Calculated properties

With r²SCAN, we obtain for Au2Cu4Pd3 in C2/m a shear modulus of 49.8 GPa, an elastic modulus of 136 GPa, a Poisson's ratio (μ) of 0.37, a theoretical density of 12.7 g/cm³, a bulk modulus −V(∂P/∂V) of 169 GPa and an elastic anisotropy (universal index) of 1.6. With r²SCAN, we obtain for Ba2Cu2NbNdO8 in P4/mmm a shear modulus of 78.6 GPa, an elastic modulus of 198 GPa, a Poisson's ratio (μ) of 0.26, a theoretical density of 6.77 g/cm³, a bulk modulus −V(∂P/∂V) of 130 GPa and an elastic anisotropy (universal index) of 0.54. With r²SCAN, we obtain for La2Rh3Sb2 in I2_13 a shear modulus of 30.5 GPa, an elastic modulus of 80.7 GPa, a Poisson's ratio (μ) of 0.32, a theoretical density of 8.30 g/cm³, a bulk modulus −V(∂P/∂V) of 75.5 GPa and an elastic anisotropy (universal index) of 0.05. With r²SCAN, we obtain for LiMgAlF6 in P321 a shear modulus of 50.3 GPa, an elastic modulus of 126 GPa, a Poisson's ratio (μ) of 0.26, a theoretical density of 3.19 g/cm³, a bulk modulus −V(∂P/∂V) of 86.0 GPa and an elastic anisotropy (universal index) of 0.17. With r²SCAN, we obtain for Mg3S8Sc4 in C2/m a shear modulus of 54.7 GPa, an elastic modulus of 134 GPa, a Poisson's ratio (μ) of 0.22, a theoretical density of 3.00 g/cm³, a bulk modulus −V(∂P/∂V) of 80.4 GPa and an elastic anisotropy (universal index) of 0.15. Calculations on La4NS3Cl3 in P63mc with r²SCAN yield a shear modulus of 22.1 GPa, an elastic modulus of 59.1 GPa, a Poisson's ratio (μ) of 0.34, a theoretical density of 4.71 g/cm³, a bulk modulus −V(∂P/∂V) of 59.9 GPa and an elastic anisotropy (universal index) of 0.39. Calculations on Ca2Ge2Mg in P4/mbm with r²SCAN yield a shear modulus of 37.6 GPa, an elastic modulus of 90.4 GPa, a Poisson's ratio (μ) of 0.20, a theoretical density of 3.45 g/cm³, a bulk modulus −V(∂P/∂V) of 50.4 GPa and an elastic anisotropy (universal index) of 0.36. Calculations on AuLaZn in Pnma with r²SCAN yield a shear modulus of 21.0 GPa, an elastic modulus of 57.0 GPa, a Poisson's ratio (μ) of 0.36, a theoretical density of 9.75 g/cm³, a bulk modulus −V(∂P/∂V) of 61.1 GPa and an elastic anisotropy (universal index) of 0.69.